Simulation summary

formula; case; functional; remark; result
amorphous Si2N2O surface with 1.7 NH2/nm², 3.4 OH/nm² and 3.4 NH/nm²; "etch step (*NH)(*O)SiF2 + HF(g) → (*NH)SiF3 + *OH (HF breaking the Si-O back bond, with a neighbouring group of the surface as the proton's relay; once the site has reacted with 1 HF), reacting Si with initial Si–F 1.58, 1.60 Å, Si–O 1.62 Å and Si–N 1.68 Å, 1.62 Å bond cleaved, 1.18 nm² supercell"; r2SCAN+rVV10; "this method missed its lab check on barriers; a higher saddle may lie on the way; its edge-sharing tetrahedra may be unusually reactive; one patch of a glass that a learned potential made; one site of one small amorphous model; the surface is metastable, as it has a lower form"; "barrier height ΔE‡ above the adsorbed pre-reaction complex 1.07 eV; transition-state energy minus the sum of the isolated reactant energies 0.04 eV; reverse activation energy from an intermediate 0.85 eV"
bare AlN(10-10) slab; "etch step *NH2 + *NH → *N + NH3(g) (NH3 forming from NH2 and a neighbouring NH; once the site has reacted with 3 HBr), A_cell = 0.93 nm²"; rev-vdW-DF2//r2SCAN+rVV10; "not checked against measurements; the initial surface may have a lower form"; "activation energy 2.94 eV; activation energy of the reverse reaction starting from the adsorbed products 0.26 eV"
α-cristobalite SiO2(101) surface with 4.9 single silanol groups/nm²; "reaction O-Hf(OiPr)3* → O-HfH(OiPr)2* + Me2C=O (β-hydride elimination; following O-H* + Hf(OiPr)4 → O-Hf(OiPr)3* + iPrOH; the grafted Hf is bonded to one O and one OH of the surface), A_cell = 1.63 nm²"; HSE06-D3(BJ)//r2SCAN+rVV10; not checked against measurements; "activation energy 1.77 eV; reverse barrier height measured from the adsorbed product state 0.04 eV; effective activation barrier E_eff (maximum height of any state above any preceding state, desorption included) 2.66 eV"
uncovered W(110) surface; reaction HfCl4 → HfCl3* + Cl* (dissociative adsorption), in-plane supercell area 1.13 nm²; RPBE//r2SCAN+rVV10; "r2SCAN+rVV10 missed its lab check on barriers; a lower path may exist"; "activation barrier, largest rise from a minimum to a saddle 0.45 eV; ΔE‡ measured from the infinitely separated reactants -0.67 eV; reverse reaction barrier, largest minimum-to-saddle-point rise -0.01 eV"
otherwise H-covered cubic SiC(001)-2×1 (3C polytype); reaction SiH4(g) → SiH3* + H* (dissociative adsorption) at the two atoms of one dimer (bare Si and bare Si), in-plane supercell area 1.52 nm²; RPBE//r2SCAN+rVV10; r2SCAN+rVV10 missed its lab check on barriers; "ΔE‡ (from the adsorbed state) 0.20 eV; ΔE‡ measured from the infinitely separated reactants 0.27 eV; energy barrier of the reverse step 2.54 eV; maximum uphill energy along the reaction pathway, from any state to any later one 0.27 eV"
hydroxylated alpha-phase Al2O3(0001) carrying 5.1 on-top OH and 5.1 bridging OH per nm²; etch step *Al + *OH + HBr(g) → *Al-Br + H2O(g) (HBr turning OH into H2O), A_cell = 1.37 nm²; RPBE//r2SCAN+rVV10; "not checked against measurements; a barrierless path may exist; a higher saddle may lie on the way; other bonds change too; the saddle covers only a later part of the step"; "activation energy relative to the start of the reaction path 0.15 eV; transition-state energy minus the sum of the isolated reactant energies -0.18 eV"
(110)-oriented Si surface capped with H atoms; "reaction GeH3SiH3(g) + H* → GeH3* + SiH4(g) (exchange with a surface group; the molecule's Ge atom gives one of its own H atoms to the leaving group, and takes the surface's) at a surface Si atom, A_cell = 1.25 nm²"; rev-vdW-DF2//r2SCAN+rVV10; "not checked against measurements; the saddle covers only part of the step"; "intrinsic activation energy (adsorbed state to transition state) 1.36 eV; energy of the activated complex with the isolated reactants taken as zero 1.10 eV; reverse barrier height measured from the adsorbed product state 1.51 eV; effective activation barrier E_eff (maximum height of any state above any preceding state, desorption included) 1.36 eV"
bare tetragonal SrTiO3(001), SrO-ended; etch step SF4(g) → F (on 2 Sr) + F (on 3 Sr and 1 Ti) + SF2 (on 2 O and 2 Sr), with the surface's Ti-O, Sr-O and Sr-O parted (SF4 breaking its S-F bond), 1.21 nm² cell; ωB97M-V//r2SCAN+rVV10; "not checked against measurements; the path starts from an adduct; the saddle covers only a later part of the step"; "activation energy from the initial state 0.04 eV; relative energy of the transition state, with the separated reactants as zero -2.63 eV"
otherwise H-covered Ge(001)-2×1; reaction GeCl4(g) → GeCl3* + Cl* (dissociative adsorption) at the two atoms of one dimer (bare Ge and bare Ge), 2.56 nm² cell; HSE06-D3(BJ)//r2SCAN+rVV10; r2SCAN+rVV10 missed its lab check on barriers; "ΔE‡ (from the adsorbed state) 0.25 eV; ΔE‡ measured from the infinitely separated reactants -0.38 eV; energy barrier of the reverse step 2.38 eV; maximum uphill energy along the reaction pathway, from any state to any later one 0.25 eV"
H-covered Ge(001)-2×1; "reaction SiH3CH3(g) + H* → SiH2CH3* + H2(g) (exchange with a surface group; the two bonds swap partners) at a surface Sn atom next to Ge, in-plane supercell area 2.56 nm²"; ωB97M-V//r2SCAN+rVV10 with a CCSD(T) cluster correction; "not checked against measurements; a lower path may exist"; "ΔE‡ (from the adsorbed state) 2.42 eV; ΔE‡ measured from the infinitely separated reactants 2.10 eV; reverse reaction barrier relative to the adsorbed product state 2.52 eV; ΔE‡_overall, largest rise from any state to a subsequent one, desorption step included 2.42 eV"
fluorinated monoclinic HfO2(-111), with 18.3 F per nm²; ligand transfer F* + SiCl(CH3)3 → Cl* + SiF(CH3)3, which hands Cl to a top Hf atom (originally bonded to 5 F and 3 O), 1.31 nm² cell; rev-vdW-DF2//r2SCAN+rVV10; "r2SCAN+rVV10 missed its lab check on barriers; a lower path may exist; a surface atom is also pulled from its site; the starting site has a lower form; the surface is metastable, as it has a lower form"; "barrier height measured from the adsorbed state 1.47 eV; relative energy of the transition state, with the separated reactants as zero 0.99 eV; activation energy of the reverse reaction, measured from the adsorbed products 0.88 eV; max_(i<j) (E_j − E_i) along the reaction path, including desorption 1.47 eV"
clean Ge(001)-2×1; "reaction SiH2Cl2(g) → SiHCl2* + H* (dissociative adsorption; SiHCl2 goes to the Ge atom and H to the Ga atom) at the two atoms of one dimer (bare Ge and bare Ga), 2.56 nm² cell"; HSE06-D3(BJ)//r2SCAN+rVV10; "r2SCAN+rVV10 missed its lab check on barriers; a lower path may exist"; "ΔE‡ (from the adsorbed state) 0.85 eV; ΔE‡ measured from the infinitely separated reactants 0.08 eV; energy barrier of the reverse step 1.37 eV; maximum uphill energy along the reaction pathway, from any state to any later one 0.85 eV"
clean InP(001)-2×4 with mixed dimers; "reaction NH3(g) → NH2* + H* (dissociative adsorption; NH2 goes to the In atom and H to the P atom) at the two atoms of one dimer (bare In and bare P), 2.77 nm² cell"; rev-vdW-DF2//r2SCAN+rVV10; r2SCAN+rVV10 missed its lab check on barriers; "intrinsic activation energy (adsorbed state to transition state) 1.35 eV; energy of the activated complex with the isolated reactants taken as zero 0.61 eV; E_a (reverse) 0.62 eV"
amorphous hydrogenated silicon with 10 at.% hydrogen content (simulated as H12Si108); reaction Si-Si + H2S → Si-SH + H-Si of one molecule with one Si-Si bond, site-averaged over 3 representative bonds; PBE0-D3(BJ) on r2SCAN+rVV10 geometries; "barely checked against measurements; a learned potential made the glass; probably about 0.2 eV too low, to judge by coupled cluster on molecules; many such bonds gave no path; at some sites the attacked bond doesn't fully break; at some sites it includes the molecule's move from another atom, where it may react more easily"; E_a (from the molecule's lowest state next to the bond) 1.07 eV
otherwise H-covered Ge(001)-2×1; "reaction Ge2H6(g) → GeH3* + GeH3* (dissociative adsorption; GeH3 goes to the Ge atom and GeH3 to the P atom) at the two atoms of one dimer (bare Ge and bare P), 2.56 nm² cell"; r2SCAN+rVV10; this method missed its lab check on barriers; "ΔE‡ (from the adsorbed state) 0.67 eV; ΔE‡ measured from the infinitely separated reactants 0.33 eV; energy barrier of the reverse step 0.97 eV; maximum uphill energy along the reaction pathway, from any state to any later one 0.67 eV"
Si0.5Ge0.5(100)-(2×1), with one H on each dimer atom; etch step (*Ge)(*Si)(*SiH)Ge(OH) + H2O(g) → (*Ge)(*SiH)Ge(OH)2 + *SiH (H2O breaking the Ge-Si back bond), at the Ge that starts bonded to O at 1.81, Si at 2.40, Si at 2.48 and Ge at 2.45 Å, whose 2.40 Å bond breaks, 1.22 nm² cell; RPBE//r2SCAN+rVV10; "r2SCAN+rVV10 missed its lab check on barriers; one random arrangement of the alloy"; "barrier height ΔE‡ above the adsorbed pre-reaction complex 1.76 eV; transition-state energy minus the sum of the isolated reactant energies 1.74 eV; E_a (reverse) 1.03 eV"
β-Si3N4(0001) (NH2: 6.0/nm², NH: 6.0/nm²); reaction N-H* + SiH3(NEt2) → N-SiH3* + HNEt2 (first ligand exchange), A_cell = 1.50 nm²; rev-vdW-DF2//r2SCAN+rVV10; r2SCAN+rVV10 missed its lab check on barriers; "intrinsic activation energy (adsorbed state to transition state) 1.20 eV; energy of the activated complex with the isolated reactants taken as zero 0.71 eV; reverse barrier height measured from the adsorbed product state 1.31 eV; effective activation barrier E_eff (maximum height of any state above any preceding state, desorption included) 1.20 eV"
clean (110) surface of RuO2; etch step CCl4(g) → CCl3 (on 1 Ru) + Cl (on 1 Ru), where the CCl3 is held only through its Cl, with no bond from its C to the surface (CCl4 breaking its C-Cl bond), 1.18 nm² slab cell; r2SCAN+rVV10; "not checked against measurements; r2SCAN+rVV10's magnetism here may be an artefact"; "barrier height measured from the adsorbed state 0.30 eV; relative energy of the transition state, with the separated reactants as zero -0.90 eV; effective activation energy E_a,eff (largest uphill climb from any state to a later one) 0.30 eV"
Pd(111) with its terrace covered by 1.0 Cl per nm²; etch step *PdCl + *Cl → PdCl2(g) (the Pd is an adatom, and takes Cl from the terrace), 1.05 nm² slab cell; r2SCAN+rVV10; "not checked against measurements; a higher saddle may lie on the way; r2SCAN+rVV10's magnetism here may be an artefact"; "activation energy 0.04 eV; activation energy of the reverse reaction, measured from the adsorbed products 0.35 eV"
otherwise uncovered GaP(110); "reaction AsH2C(CH3)3(g) + Cl* → AsHC(CH3)3* + HCl(g) (exchange with a surface group; the molecule's H atom bonds to the surface group's Cl atom, and the rest of the molecule stays on the surface) at a surface Ga atom, H on an adjacent P atom, 1.25 nm² surface cell"; rev-vdW-DF2//r2SCAN+rVV10; "not checked against measurements; no saddle was found"; intrinsic activation energy (adsorbed state to transition state) 1.69 eV
clean (010) face of β-Ga2O3; reaction NH3 → NH2* + H* (dissociative adsorption), in-plane supercell area 1.37 nm²; rev-vdW-DF2//r2SCAN+rVV10; r2SCAN+rVV10 missed its lab check on barriers; "ΔE‡ (from the adsorbed state) 0.74 eV; ΔE‡ measured from the infinitely separated reactants -1.08 eV; energy barrier of the reverse step 1.18 eV"
hydroxylated TiO2 (anatase) (001), 4.7 terminal OH/nm^2; reaction O-H* + Sn(NMe2)4 → O-Sn(NMe2)3* + HNMe2 (first ligand exchange), in-plane supercell area 1.28 nm²; RPBE//r2SCAN+rVV10; "r2SCAN+rVV10 missed its lab check on barriers; a barrierless path may exist; a higher saddle may lie on the way; the saddle covers only a later part of the step"; "activation energy from the start of the reaction path 0.18 eV; ΔE‡ measured from the infinitely separated reactants 0.19 eV"
(10-14) facet of NiCl2; ligand transfer Cl* + Hdmae → dmae* + HCl (dmae = 2-dimethylaminoethoxide), which hands dmae to a top Ni atom (originally bonded to 5 Cl), 1.44 nm² slab cell; r2SCAN+rVV10; "this method missed its lab check on barriers; a higher saddle may lie on the way; a lower path may exist; the barrier may be largely the molecule's release from another site"; "barrier height measured from the adsorbed state 1.72 eV; relative energy of the transition state, with the separated reactants as zero 0.13 eV; activation energy of the reverse reaction, measured from the adsorbed products 0.85 eV"
surface-fluorinated bixbyite In2O3(111) (F coverage: 3.4 atoms/nm²); ligand transfer F* + Si(CH3)3(NMe2) → NMe2* + SiF(CH3)3, which hands NMe2 to a top In atom (originally bonded to 3 O and 3 F), 1.78 nm² slab cell; RPBE//r2SCAN+rVV10; "r2SCAN+rVV10 missed its lab check on barriers; a higher saddle may lie on the way; the barrier may be largely the molecule's release from another site; the reagent may bind far more strongly at the surface's O"; barrier height measured from the adsorbed state 2.15 eV